Calculations on the reaction O-AlMe2* + H2 → O-AlHMe* + CH4 (co-reactant's ligand exchange; following O-H* + AlMe3 → O-AlMe2* + CH4; the grafted Al is bonded to one O and one OH of the surface) on α-cristobalite SiO$_{2}$(101) at a hydroxyl coverage of 4.9 nm⁻² (one OH per silanol Si) (1.63 nm² cell) with HSE06-D3(BJ)//r2SCAN+rVV10 with a ωB97M-V cluster correction (remark: r2SCAN+rVV10 missed its lab check on barriers) yield a transition-state energy above the adsorbed reactants of 1.88 eV, an E(TS) − E(separated reactants) of 1.82 eV and a reverse barrier height measured from the adsorbed product state of 1.55 eV.